compound & space group & case & functional & remark & bulk modulus [GPa] \\
\hline
CoCuIn & I4mm & - & WC & - & 155 \\
intermetallic Ta4Ag & I4/m, #87 & - & SevenNet-l3i5 (machine-learned potential) & doubtful: it relaxed to a cell whose proportions differ from the given one's by over 8% & 155 \\
Mo2W2S7Te & P3m1 & - & GFN1-xTB (tight binding) & doubtful: it relaxed to a cell whose proportions differ from the given one's by over 8% & 63 \\
intermetallic Ni2SnBi & P3m1, #156 & - & SevenNet-l3i5 (machine-learned potential) & - & 100 \\
VSnS2Se2 & P-3m1, #164 & - & LDA & - & 39 \\
nickel aluminum phosphide Ni8Al2P & Immm, #71 & - & PET-OMat-S (machine-learned potential) & - & 175 \\
Pb2CN2Cl2 & C2/m, #12 & - & MACE-MPA-0 (machine-learned potential) & doubtful: it relaxed to a cell whose proportions differ from the given one's by over 8% & 25 \\
B2Al5As4Sb3 & R3m, #160 & - & PET-OMat-S (machine-learned potential) & - & 65 \\
MgPb4SeTe4 & I4/mmm, #139 & - & PBEsol & - & 44 \\
PtGeS & Pca2_1, #29 & - & MACE-MPA-0 (machine-learned potential) & - & 155 \\
AlPTe2Se2 & P1, #1 & - & PBEsol & - & 21 \\
intermetallic YPt2Pb & P6_3/mmc, #194 & - & PET-OMat-S (machine-learned potential) & - & 108 \\
CaLa2CoO6 & R-3 & - & PBEsol & - & 140 \\
Cu4Si2TeSe5 & Cm & - & PET-MAD-S 1.6 (machine-learned potential) & - & 66 \\
AlB2-type Ga2Ba & P6/mmm, #191 & - & PBEsol & - & 41 \\
intermetallic ScMn2In4 & I4/mmm, #139 & - & r2SCAN & - & 59 \\
Al2MgSe2S2 & C2, #5 & - & PBEsol & - & 42 \\
intermetallic La4In3 & R-3, #148 & - & PBEsol & - & 49 \\
Mg2GdLi & I4/mmm & - & PBEsol & - & 31 \\
PdSi (palladium monosilicide) & Pm-3m, #221 & - & PET-OMat-S (machine-learned potential) & - & 166 \\
Cr8N & P42/mnm & - & PET-OMat-S (machine-learned potential) & - & 207 \\
antiperovskite Sr3SnO & Pm-3m & - & WC & - & 50 \\
intermetallic Fe3GaAl2 & P4/mmm, #123 & - & PBEsol & - & 192 \\
intermetallic Rb2CdPb & Cmcm, #63 & same cell size and shape as Cs2CdPb & r2SCAN & - & 7 \\